Relaxed structures from a DFT study of these cases:
- a 2-atom Co cluster on bare bixbyite In2O3(111)
- a single Co adatom on bare bixbyite In2O3(111)
- a 3-atom Co cluster on bare bixbyite In2O3(111)

They can include metastable forms and reference structures, such as a clean host or a free molecule. Learned potentials proposed many of the starting structures, and made any amorphous part.

A slab (Co2In48O72, net moment 4.4 μB), relaxed in r2SCAN+rVV10 with the first 40 atoms held:
122
Lattice="14.3236 0 0 -7.1618 12.4046 0 0 0 26.4" pbc="T T F"
O -0.072 6.263 2
O 1.769 9.211 2
O -1.705 9.331 2
O 3.417 6.01 2.369
O -3.668 6.436 2.369
O 0.243 12.359 2.369
O 10.505 0.03 2.508
O 8.788 2.981 2.468
O 1.933 3.287 2.508
O 5.347 3.3 2.468
O 7.343 6.12 2.468
O 9.04 9.083 2.508
In -0.002 8.268 2.784
In 6.966 1.944 2.857
In 9.152 5.06 2.857
In 5.36 5.396 2.857
In -1.804 5.543 2.966
In 3.259 8.071 2.966
In -1.462 11.191 2.966
In 10.611 2.016 3.105
In 3.6 2.203 3.105
In 1.517 5.307 3.093
In 7.267 8.181 3.105
In -3.327 8.433 3.093
In 1.802 11.065 3.093
In 0.326 2.225 3.333
In -5.4 11.005 3.333
In 5.067 11.574 3.333
O 1.904 0.682 3.372
O 12.776 1.308 3.372
O 6.798 10.41 3.372
O 5.116 0.781 3.595
O 11.084 4.04 3.595
O 5.277 7.579 3.595
O -0.347 4.232 3.854
O 3.665 9.989 3.854
O -3.326 10.585 3.854
O 1.596 7.308 4.069
O -1.633 7.364 4.069
O 0.03 10.133 4.069
O 7.233 2.201 4.96
O 5.453 5.048 4.959
O 8.795 5.169 4.958
O 10.518 1.819 5.241
O 3.493 2.391 5.233
O 7.486 8.201 5.239
O 1.923 4.858 5.403
O -3.913 8.302 5.401
O 1.973 11.641 5.378
O 0.295 1.983 5.481
O -5.591 11.145 5.48
O 5.298 11.68 5.503
In 2.08 0.835 5.737
In 5.376 1.296 5.743
In 10.5 4.011 5.73
In 5.598 7.114 5.744
In 12.565 1.367 5.763
In 6.868 10.203 5.794
In 0.016 4.117 5.994
In 7.163 4.136 5.97
In -3.593 10.327 5.992
In 3.564 10.338 5.967
In 1.732 6.912 6.122
In -2.044 7.425 6.126
In 0.286 10.457 6.122
In 8.717 1.146 6.192
In 3.807 4.29 6.187
In 8.964 6.974 6.191
O -0.314 6.226 6.546
O 1.873 9 6.507
O -1.603 9.537 6.533
O -1.953 3.406 6.556
O 5.198 9.04 6.583
O -3.231 12.374 6.572
O 6.832 0.07 6.734
O 10.845 5.878 6.743
O 3.802 6.475 6.721
O 5.53 3.119 6.989
O 8.875 3.226 7.002
O 7.088 6.068 6.998
O 1.668 0.957 7.792
O 12.691 1.02 7.927
O 7.185 10.528 7.904
O 3.541 10.688 8.111
O -3.928 10.2 8.205
O 9.062 0.697 8.345
O 0.239 3.862 8.253
O 3.226 4.242 8.317
O 9.173 7.487 8.34
O 1.541 6.935 8.597
O -1.928 7.592 8.612
In 2.063 9.091 8.645
O 0.363 10.271 8.593
In -1.758 3.096 8.703
In -0.332 6.042 8.688
In -1.767 9.662 8.672
In -0.006 0.064 8.768
In 5.317 9.502 8.759
In -3.697 12.329 8.767
In 7.09 0.079 8.867
In 10.695 6.113 8.878
In 3.683 6.248 8.855
In 11.004 0.176 9.031
In 1.911 2.743 9.002
In 8.947 2.895 9.108
In 5.256 3.243 9.089
In 7.33 6.291 9.1
In 8.636 9.383 9.068
O 3.783 1.861 9.548
O 7.012 2.137 9.52
O -1.973 5.016 9.504
O 8.966 4.982 9.515
O 5.505 5.299 9.517
O 3.782 8.234 9.468
O -1.844 11.587 9.471
O 10.894 2.231 9.645
O 6.859 8.288 9.595
O 5.313 11.366 10.068
O 0.802 1.546 10.343
Co -5.654 12.346 10.783
O -5.643 10.508 10.908
Co 6.845 10.834 10.926

A slab (Co2In48O72, net moment 4 μB), relaxed in r2SCAN+rVV10 with the first 40 atoms held:
122
Lattice="14.3236 0 0 -7.1618 12.4046 0 0 0 26.4" pbc="T T F"
O -0.072 6.263 2
O 1.769 9.211 2
O -1.705 9.331 2
O 3.417 6.01 2.369
O -3.668 6.436 2.369
O 0.243 12.359 2.369
O 10.505 0.03 2.508
O 8.788 2.981 2.468
O 1.933 3.287 2.508
O 5.347 3.3 2.468
O 7.343 6.12 2.468
O 9.04 9.083 2.508
In -0.002 8.268 2.784
In 6.966 1.944 2.857
In 9.152 5.06 2.857
In 5.36 5.396 2.857
In -1.804 5.543 2.966
In 3.259 8.071 2.966
In -1.462 11.191 2.966
In 10.611 2.016 3.105
In 3.6 2.203 3.105
In 1.517 5.307 3.093
In 7.267 8.181 3.105
In -3.327 8.433 3.093
In 1.802 11.065 3.093
In 0.326 2.225 3.333
In -5.4 11.005 3.333
In 5.067 11.574 3.333
O 1.904 0.682 3.372
O 12.776 1.308 3.372
O 6.798 10.41 3.372
O 5.116 0.781 3.595
O 11.084 4.04 3.595
O 5.277 7.579 3.595
O -0.347 4.232 3.854
O 3.665 9.989 3.854
O -3.326 10.585 3.854
O 1.596 7.308 4.069
O -1.633 7.364 4.069
O 0.03 10.133 4.069
O 5.453 5.034 4.944
O 7.222 2.188 4.966
O 8.793 5.149 4.957
O 10.51 1.838 5.245
O 3.466 2.373 5.237
O 7.484 8.201 5.224
O 1.936 4.874 5.362
O -3.903 8.28 5.366
O 1.986 11.659 5.392
O 0.296 1.989 5.485
O -5.592 11.136 5.475
O 5.285 11.679 5.476
In 5.593 7.122 5.741
In 2.047 0.821 5.813
In 5.354 1.28 5.76
In 12.562 1.355 5.783
In 10.5 3.998 5.751
In 6.849 10.201 5.793
In 7.142 4.133 5.967
In 0.025 4.173 5.958
In -3.564 10.315 5.979
In 3.578 10.334 5.973
In 1.746 6.926 6.129
In -2.042 7.398 6.126
In 0.303 10.45 6.124
In 8.718 1.155 6.215
In 3.796 4.278 6.172
In 8.955 6.977 6.167
O -1.916 3.42 6.536
O 1.889 9.023 6.483
O -1.552 9.484 6.53
O -0.305 6.261 6.576
O 5.181 9.031 6.58
O -3.259 12.375 6.603
O 6.848 0.068 6.746
O 10.83 5.861 6.738
O 3.823 6.439 6.695
O 5.504 3.106 6.985
O 8.837 3.229 7.019
O 7.068 6.07 6.98
O 7.132 10.503 7.848
O 1.583 0.927 7.876
O 12.573 0.992 7.899
O -3.821 10.067 8.094
O 3.517 10.662 8.121
O 0.334 3.999 8.16
O 3.216 4.206 8.323
O 9.129 7.522 8.277
O 9.1 0.784 8.421
O 1.657 6.971 8.469
In -1.435 2.981 8.615
In 2.107 9.091 8.632
O 0.379 10.269 8.605
O -1.984 7.484 8.692
In -1.761 9.602 8.672
In -0.238 6.111 8.783
In 3.71 6.258 8.83
In 7.066 0.049 8.873
In 10.604 6.115 8.851
In 5.372 9.579 8.864
In -3.804 12.211 8.852
In 1.837 2.713 8.999
In 8.643 9.465 8.981
In 7.21 12.31 9.028
In 10.997 0.085 9.081
In 8.775 2.944 9.136
In 5.117 3.206 9.075
In 7.26 6.371 9.085
O 6.876 2.104 9.473
O 8.834 5.059 9.531
O 5.482 5.277 9.493
O 3.845 8.247 9.47
O -1.877 11.551 9.46
O 3.636 1.803 9.608
O 6.923 8.35 9.638
O -2.544 4.571 9.673
O -5.441 11.331 9.92
O 5.483 11.483 9.975
O 0.096 1.874 10.077
Co 11.04 3.101 10.424
O 10.944 1.352 10.864
Co 12.796 1.483 10.897

A slab (Co2In48O72, net moment 4 μB), relaxed in PBEsol with the first 40 atoms held:
122
Lattice="14.3236 0 0 -7.1618 12.4046 0 0 0 26.4" pbc="T T F"
O -0.072 6.263 2
O 1.769 9.211 2
O -1.705 9.331 2
O 3.417 6.01 2.369
O -3.668 6.436 2.369
O 0.243 12.359 2.369
O 10.505 0.03 2.508
O 8.788 2.981 2.468
O 1.933 3.287 2.508
O 5.347 3.3 2.468
O 7.343 6.12 2.468
O 9.04 9.083 2.508
In -0.002 8.268 2.784
In 6.966 1.944 2.857
In 9.152 5.06 2.857
In 5.36 5.396 2.857
In -1.804 5.543 2.966
In 3.259 8.071 2.966
In -1.462 11.191 2.966
In 10.611 2.016 3.105
In 3.6 2.203 3.105
In 1.517 5.307 3.093
In 7.267 8.181 3.105
In -3.327 8.433 3.093
In 1.802 11.065 3.093
In 0.326 2.225 3.333
In -5.4 11.005 3.333
In 5.067 11.574 3.333
O 1.904 0.682 3.372
O 12.776 1.308 3.372
O 6.798 10.41 3.372
O 5.116 0.781 3.595
O 11.084 4.04 3.595
O 5.277 7.579 3.595
O -0.347 4.232 3.854
O 3.665 9.989 3.854
O -3.326 10.585 3.854
O 1.596 7.308 4.069
O -1.633 7.364 4.069
O 0.03 10.133 4.069
O 7.221 2.189 4.983
O 5.446 5.042 4.965
O 8.799 5.157 4.975
O 3.471 2.371 5.248
O 7.478 8.197 5.232
O 10.512 1.844 5.253
O 1.933 4.877 5.393
O -3.907 8.286 5.379
O 1.984 11.654 5.417
O 0.298 1.998 5.496
O -5.59 11.141 5.488
O 5.282 11.667 5.479
In 2.047 0.827 5.843
In 5.357 1.281 5.774
In 12.565 1.344 5.771
In 10.494 4.01 5.761
In 5.588 7.117 5.755
In 6.851 10.197 5.812
In 7.143 4.134 5.992
In 0.028 4.167 5.965
In -3.566 10.321 6.003
In 3.576 10.325 5.99
In 1.753 6.931 6.137
In -2.052 7.405 6.107
In 0.299 10.454 6.136
In 8.725 1.16 6.244
In 3.797 4.273 6.208
In 8.949 6.982 6.195
O -1.914 3.425 6.535
O 1.878 9.014 6.527
O -0.31 6.268 6.582
O 5.18 9.027 6.598
O -1.549 9.47 6.568
O -3.262 12.379 6.634
O 3.807 6.44 6.742
O 6.86 0.076 6.785
O 10.843 5.879 6.786
O 5.502 3.108 7.018
O 8.848 3.233 7.046
O 7.069 6.07 7.011
O 1.576 0.948 7.923
O 12.618 0.963 7.89
O 7.128 10.497 7.881
O -3.807 10.067 8.136
O 3.525 10.655 8.149
O 0.285 4.026 8.255
O 9.122 7.533 8.311
O 3.207 4.205 8.37
O 9.133 0.808 8.477
In -1.495 2.971 8.596
O 1.61 6.963 8.59
In -0.287 6.112 8.743
In 2.097 9.094 8.681
In -1.742 9.617 8.72
O 0.382 10.288 8.666
O -1.936 7.49 8.843
In 7.076 0.069 8.92
In 10.604 6.162 8.907
In 3.696 6.253 8.884
In 5.368 9.565 8.895
In -3.796 12.219 8.899
In 8.64 9.473 9.024
In 11.032 0.092 9.098
In 1.835 2.72 9.063
In 5.134 3.201 9.12
In 7.26 6.366 9.125
In 7.206 12.308 9.071
In 8.835 2.955 9.181
O 6.918 2.124 9.534
O 5.478 5.276 9.544
O 3.831 8.243 9.525
O -1.869 11.568 9.525
O 8.859 5.068 9.591
O 3.641 1.811 9.678
O 6.924 8.349 9.699
O -2.45 4.734 9.793
O -5.439 11.337 9.967
O 5.476 11.474 10.021
O 0.142 1.848 10.227
Co 11.159 3.228 10.409
O 10.991 1.48 10.852
Co 12.804 1.592 10.854

A slab (Co2In48O72, net moment 4 μB), relaxed in rev-vdW-DF2 with the first 40 atoms held:
122
Lattice="14.3236 0 0 -7.1618 12.4046 0 0 0 26.4" pbc="T T F"
O -0.072 6.263 2
O 1.769 9.211 2
O -1.705 9.331 2
O 3.417 6.01 2.369
O -3.668 6.436 2.369
O 0.243 12.359 2.369
O 10.505 0.03 2.508
O 8.788 2.981 2.468
O 1.933 3.287 2.508
O 5.347 3.3 2.468
O 7.343 6.12 2.468
O 9.04 9.083 2.508
In -0.002 8.268 2.784
In 6.966 1.944 2.857
In 9.152 5.06 2.857
In 5.36 5.396 2.857
In -1.804 5.543 2.966
In 3.259 8.071 2.966
In -1.462 11.191 2.966
In 10.611 2.016 3.105
In 3.6 2.203 3.105
In 1.517 5.307 3.093
In 7.267 8.181 3.105
In -3.327 8.433 3.093
In 1.802 11.065 3.093
In 0.326 2.225 3.333
In -5.4 11.005 3.333
In 5.067 11.574 3.333
O 1.904 0.682 3.372
O 12.776 1.308 3.372
O 6.798 10.41 3.372
O 5.116 0.781 3.595
O 11.084 4.04 3.595
O 5.277 7.579 3.595
O -0.347 4.232 3.854
O 3.665 9.989 3.854
O -3.326 10.585 3.854
O 1.596 7.308 4.069
O -1.633 7.364 4.069
O 0.03 10.133 4.069
O 7.229 2.186 5.003
O 5.445 5.035 4.983
O 8.798 5.163 4.996
O 10.512 1.846 5.273
O 3.473 2.371 5.266
O 7.478 8.196 5.251
O 1.931 4.876 5.415
O -3.909 8.288 5.401
O 1.985 11.656 5.436
O 0.291 1.995 5.521
O -5.59 11.147 5.513
O 5.288 11.664 5.504
In 5.364 1.275 5.803
In 12.559 1.336 5.831
In 10.498 4.018 5.79
In 5.581 7.114 5.781
In 2.043 0.836 5.897
In 6.862 10.196 5.869
In 7.143 4.133 6.035
In 0.02 4.169 5.995
In -3.564 10.324 6.037
In 3.577 10.321 6.019
In -2.045 7.398 6.119
In 1.75 6.938 6.161
In 8.945 6.988 6.243
In 0.287 10.454 6.15
In 8.732 1.159 6.29
In 3.793 4.267 6.252
O -1.92 3.423 6.593
O -0.312 6.273 6.64
O 1.867 9.021 6.576
O 5.18 9.021 6.645
O -1.547 9.46 6.63
O -3.256 12.382 6.683
O 6.86 0.068 6.847
O 10.849 5.884 6.846
O 3.805 6.442 6.795
O 5.506 3.096 7.079
O 8.856 3.24 7.106
O 7.06 6.071 7.072
O 1.577 0.958 7.989
O 12.599 0.959 7.971
O 7.136 10.494 7.951
O -3.812 10.079 8.188
O 3.532 10.653 8.197
O 0.284 4.022 8.299
O 3.206 4.197 8.419
O 9.115 7.537 8.365
O 9.138 0.807 8.531
O 1.615 6.965 8.642
In -1.499 2.969 8.681
In -0.28 6.107 8.837
In 2.092 9.1 8.759
In -1.749 9.609 8.81
O 0.376 10.285 8.764
In 7.083 0.06 9.005
In 3.69 6.248 8.957
In 10.611 6.171 8.99
O -1.936 7.487 8.966
In 5.371 9.559 8.979
In -3.797 12.229 8.983
In 8.654 9.472 9.124
In 11.013 0.074 9.203
In 1.826 2.736 9.16
In 5.135 3.197 9.2
In 7.255 6.365 9.206
In 7.201 12.312 9.153
In 8.841 2.956 9.259
O 6.921 2.12 9.625
O 5.474 5.275 9.643
O 3.831 8.243 9.619
O -1.875 11.572 9.619
O 8.866 5.075 9.686
O 3.633 1.819 9.793
O 6.93 8.35 9.811
O -2.439 4.707 9.857
O -5.438 11.345 10.073
O 5.474 11.463 10.126
O 0.104 1.865 10.287
Co 11.147 3.214 10.533
O 10.953 1.455 10.976
Co 12.785 1.567 11.019

A slab (Co3In48O72, net moment 6.5 μB), relaxed in r2SCAN+rVV10 with the first 40 atoms held:
123
Lattice="14.3236 0 0 -7.1618 12.4046 0 0 0 26.4" pbc="T T F"
O -0.072 6.263 2
O 1.769 9.211 2
O -1.705 9.331 2
O 3.417 6.01 2.369
O -3.668 6.436 2.369
O 0.243 12.359 2.369
O 10.505 0.03 2.508
O 8.788 2.981 2.468
O 1.933 3.287 2.508
O 5.347 3.3 2.468
O 7.343 6.12 2.468
O 9.04 9.083 2.508
In -0.002 8.268 2.784
In 6.966 1.944 2.857
In 9.152 5.06 2.857
In 5.36 5.396 2.857
In -1.804 5.543 2.966
In 3.259 8.071 2.966
In -1.462 11.191 2.966
In 10.611 2.016 3.105
In 3.6 2.203 3.105
In 1.517 5.307 3.093
In 7.267 8.181 3.105
In -3.327 8.433 3.093
In 1.802 11.065 3.093
In 0.326 2.225 3.333
In -5.4 11.005 3.333
In 5.067 11.574 3.333
O 1.904 0.682 3.372
O 12.776 1.308 3.372
O 6.798 10.41 3.372
O 5.116 0.781 3.595
O 11.084 4.04 3.595
O 5.277 7.579 3.595
O -0.347 4.232 3.854
O 3.665 9.989 3.854
O -3.326 10.585 3.854
O 1.596 7.308 4.069
O -1.633 7.364 4.069
O 0.03 10.133 4.069
O 7.222 2.221 4.942
O 5.421 5.049 4.979
O 8.816 5.155 4.969
O 3.454 2.386 5.242
O 7.475 8.19 5.25
O 10.533 1.807 5.251
O 1.948 4.898 5.384
O -3.907 8.278 5.365
O 1.935 11.644 5.352
O 0.315 2.003 5.482
O -5.614 11.135 5.483
O 5.282 11.673 5.476
In 5.325 1.29 5.735
In 5.599 7.081 5.748
In 2.04 0.824 5.837
In 12.601 1.355 5.841
In 10.544 3.984 5.761
In 6.851 10.213 5.772
In 3.514 10.354 5.92
In 7.158 4.124 5.968
In 0.019 4.165 6.002
In -3.601 10.319 5.971
In 1.814 6.958 6.087
In -2.001 7.426 6.131
In 0.251 10.466 6.125
In 8.697 1.157 6.169
In 3.786 4.26 6.232
In 8.988 6.97 6.183
O 5.131 9.017 6.47
O -1.618 9.512 6.488
O -1.913 3.388 6.613
O 1.864 8.999 6.643
O -3.274 12.361 6.588
O 6.801 0.111 6.677
O 10.897 5.882 6.721
O -0.181 6.364 6.651
O 3.801 6.464 6.848
O 5.526 3.082 6.995
O 8.867 3.227 6.994
O 7.101 6.056 7.002
O 1.598 0.869 7.9
O 12.756 0.896 7.917
O 7.064 10.433 7.924
O 3.583 10.786 8.009
O 0.37 4.03 8.116
O -3.909 10.066 8.101
O 9.021 0.684 8.319
O 3.299 4.17 8.372
O 9.186 7.451 8.359
O 0.218 10.427 8.406
In 5.265 9.555 8.54
In -1.833 9.664 8.631
O -1.89 7.58 8.651
In 6.963 0.11 8.813
In -0.269 6.035 8.793
In 2.001 9.467 8.808
In -1.496 2.968 8.873
In 10.792 6.067 8.855
In -3.892 12.199 8.864
In 11.013 0.277 8.955
In 1.805 2.719 9.009
In 3.92 6.119 8.982
In 8.602 9.4 9.036
In 8.962 2.836 9.085
In 5.175 3.078 9.104
In 7.484 6.116 9.091
In 14.318 0.001 9.183
O 6.997 2.093 9.534
O 9.12 4.898 9.515
O -1.905 4.955 9.497
O -1.964 11.578 9.476
O 3.625 1.773 9.617
O 10.919 2.274 9.576
O 5.715 5.072 9.554
O 1.545 6.638 9.568
O 7.035 8.015 9.905
O 0.065 1.981 9.973
O -5.556 11.274 9.969
O 5.242 11.581 10.185
Co 2.635 7.69 10.542
Co 5.295 8.048 10.47
Co 4.487 10.178 11.046
O 3.873 8.539 11.585

A slab (Co3In48O72, net moment 0.8 μB), relaxed in PBEsol with the first 40 atoms held:
123
Lattice="14.3236 0 0 -7.1618 12.4046 0 0 0 26.4" pbc="T T F"
O -0.072 6.263 2
O 1.769 9.211 2
O -1.705 9.331 2
O 3.417 6.01 2.369
O -3.668 6.436 2.369
O 0.243 12.359 2.369
O 10.505 0.03 2.508
O 8.788 2.981 2.468
O 1.933 3.287 2.508
O 5.347 3.3 2.468
O 7.343 6.12 2.468
O 9.04 9.083 2.508
In -0.002 8.268 2.784
In 6.966 1.944 2.857
In 9.152 5.06 2.857
In 5.36 5.396 2.857
In -1.804 5.543 2.966
In 3.259 8.071 2.966
In -1.462 11.191 2.966
In 10.611 2.016 3.105
In 3.6 2.203 3.105
In 1.517 5.307 3.093
In 7.267 8.181 3.105
In -3.327 8.433 3.093
In 1.802 11.065 3.093
In 0.326 2.225 3.333
In -5.4 11.005 3.333
In 5.067 11.574 3.333
O 1.904 0.682 3.372
O 12.776 1.308 3.372
O 6.798 10.41 3.372
O 5.116 0.781 3.595
O 11.084 4.04 3.595
O 5.277 7.579 3.595
O -0.347 4.232 3.854
O 3.665 9.989 3.854
O -3.326 10.585 3.854
O 1.596 7.308 4.069
O -1.633 7.364 4.069
O 0.03 10.133 4.069
O 7.221 2.211 4.957
O 5.43 5.052 4.985
O 8.816 5.162 4.979
O 3.471 2.391 5.237
O 10.537 1.809 5.266
O 7.471 8.195 5.258
O 1.94 4.894 5.401
O -3.903 8.281 5.389
O 1.93 11.636 5.36
O 0.296 1.994 5.501
O -5.616 11.136 5.503
O 5.295 11.673 5.483
In 5.343 1.284 5.74
In 2.059 0.833 5.79
In 10.543 3.984 5.775
In 5.605 7.088 5.752
In 6.85 10.208 5.796
In 12.583 1.336 5.898
In 3.527 10.362 5.921
In 7.161 4.13 5.979
In 0.014 4.158 6.026
In -3.591 10.32 5.985
In 1.811 6.957 6.087
In -2.01 7.424 6.143
In 0.263 10.457 6.141
In 8.698 1.157 6.188
In 3.793 4.26 6.23
In 8.982 6.973 6.208
O 5.14 9.018 6.524
O -1.6 9.514 6.524
O -3.266 12.364 6.59
O 6.803 0.086 6.708
O -1.911 3.36 6.67
O -0.179 6.372 6.676
O 1.882 8.991 6.699
O 10.879 5.88 6.76
O 3.805 6.454 6.83
O 5.523 3.08 7.008
O 8.86 3.239 7.008
O 7.095 6.066 7.027
O 1.678 0.962 7.864
O 12.696 0.827 8.044
O 7.014 10.48 7.996
O 3.593 10.857 7.971
O -3.905 10.094 8.13
O 0.365 4.077 8.169
O 8.977 0.727 8.327
O 3.307 4.188 8.385
O 9.138 7.484 8.411
O 0.257 10.399 8.492
In 5.209 9.578 8.603
O -1.941 7.582 8.656
In -1.825 9.658 8.668
In -0.339 6.058 8.819
In 2.068 9.514 8.837
In 6.977 0.107 8.852
In -1.528 2.985 8.927
In 10.758 6.072 8.9
In -3.835 12.232 8.861
In 0.128 0.089 9.021
In 4.005 6.106 8.962
In 10.89 0.3 9.103
In 1.824 2.777 9.05
In 8.925 2.876 9.109
In 5.188 3.064 9.125
In 7.471 6.149 9.132
In 8.595 9.44 9.075
O -1.938 11.573 9.522
O 6.988 2.088 9.598
O 10.884 2.332 9.608
O 9.09 4.926 9.582
O -1.939 4.965 9.565
O 5.739 5.049 9.584
O 3.624 1.793 9.675
O 1.175 6.887 9.934
O 0.074 1.989 9.974
O 6.965 8.035 10.013
O -5.547 11.341 9.966
Co 2.64 7.624 10.395
Co 5.223 7.957 10.413
Co 3.746 9.808 10.798
O 3.773 11.506 10.779
O 3.859 8.2 11.521

A slab (Co3In48O72, net moment 4.4 μB), relaxed in rev-vdW-DF2 with the first 40 atoms held:
123
Lattice="14.3236 0 0 -7.1618 12.4046 0 0 0 26.4" pbc="T T F"
O -0.072 6.263 2
O 1.769 9.211 2
O -1.705 9.331 2
O 3.417 6.01 2.369
O -3.668 6.436 2.369
O 0.243 12.359 2.369
O 10.505 0.03 2.508
O 8.788 2.981 2.468
O 1.933 3.287 2.508
O 5.347 3.3 2.468
O 7.343 6.12 2.468
O 9.04 9.083 2.508
In -0.002 8.268 2.784
In 6.966 1.944 2.857
In 9.152 5.06 2.857
In 5.36 5.396 2.857
In -1.804 5.543 2.966
In 3.259 8.071 2.966
In -1.462 11.191 2.966
In 10.611 2.016 3.105
In 3.6 2.203 3.105
In 1.517 5.307 3.093
In 7.267 8.181 3.105
In -3.327 8.433 3.093
In 1.802 11.065 3.093
In 0.326 2.225 3.333
In -5.4 11.005 3.333
In 5.067 11.574 3.333
O 1.904 0.682 3.372
O 12.776 1.308 3.372
O 6.798 10.41 3.372
O 5.116 0.781 3.595
O 11.084 4.04 3.595
O 5.277 7.579 3.595
O -0.347 4.232 3.854
O 3.665 9.989 3.854
O -3.326 10.585 3.854
O 1.596 7.308 4.069
O -1.633 7.364 4.069
O 0.03 10.133 4.069
O 7.223 2.211 4.978
O 5.421 5.042 5.007
O 8.817 5.16 5.002
O 10.536 1.812 5.281
O 3.459 2.389 5.269
O 7.474 8.186 5.274
O 1.945 4.895 5.43
O -3.908 8.282 5.406
O 1.929 11.648 5.379
O 0.304 2.004 5.518
O -5.609 11.146 5.514
O 5.29 11.668 5.507
In 5.333 1.284 5.773
In 10.545 3.992 5.801
In 5.598 7.077 5.78
In 6.866 10.21 5.843
In 2.035 0.839 5.91
In 12.594 1.342 5.926
In 3.521 10.355 5.943
In 7.158 4.123 6.026
In -3.597 10.327 6.016
In 0.01 4.165 6.054
In 1.804 6.958 6.125
In -2.004 7.417 6.149
In 8.707 1.159 6.237
In 0.244 10.465 6.155
In 3.784 4.256 6.305
In 8.982 6.976 6.256
O 5.135 9.012 6.537
O -1.611 9.506 6.567
O -1.918 3.386 6.695
O -0.203 6.354 6.695
O 1.857 9.003 6.677
O -3.269 12.369 6.654
O 6.804 0.097 6.767
O 10.892 5.886 6.813
O 3.807 6.463 6.903
O 5.523 3.076 7.078
O 8.871 3.232 7.078
O 7.096 6.059 7.085
O 1.594 0.877 7.995
O 12.737 0.88 8.029
O 7.071 10.427 8.023
O 3.561 10.774 8.041
O 0.371 4.048 8.212
O -3.914 10.087 8.181
O 9.019 0.688 8.406
O 3.288 4.19 8.473
O 9.172 7.46 8.453
O 0.24 10.396 8.536
In 5.255 9.546 8.634
In -1.835 9.656 8.74
O -1.894 7.582 8.776
In 2.022 9.422 8.844
In 6.975 0.101 8.927
In -0.249 6.078 8.88
In -1.508 2.979 8.996
In 10.801 6.077 8.975
In -3.888 12.207 8.975
In 10.986 0.252 9.093
In 1.798 2.727 9.133
In 3.916 6.16 9.07
In 8.964 2.847 9.197
In 5.175 3.085 9.215
In 7.478 6.12 9.203
In 8.612 9.402 9.174
O 1.565 7.014 9.299
In 7.142 12.395 9.303
O -1.874 4.976 9.647
O -1.955 11.572 9.613
O 6.998 2.091 9.672
O 10.916 2.266 9.738
O 9.126 4.91 9.661
O 5.702 5.084 9.676
O 3.619 1.78 9.771
O 0.051 1.978 10.117
O 7.057 8.014 10.097
O -5.558 11.283 10.123
O 5.131 11.463 10.299
Co 2.764 7.836 10.525
Co 5.317 8.06 10.606
Co 4.217 10.035 11.025
O 3.881 8.414 11.755
